With r2SCAN+rVV10//rev-vdW-DF2, we obtain for the CH3CH(CH3)OH adsorbate on Mo(110) (remark: the same calculation in rev-vdW-DF2 missed its lab check on binding energies) a free energy of adsorption with harmonic vibrational contributions at 200 °C and 10 Pa of 0.07 eV, a free energy of adsorption with harmonic vibrational contributions at 300 °C and 10 Pa of 0.32 eV and a free energy of adsorption with harmonic vibrational contributions at 400 °C and 10 Pa of 0.57 eV.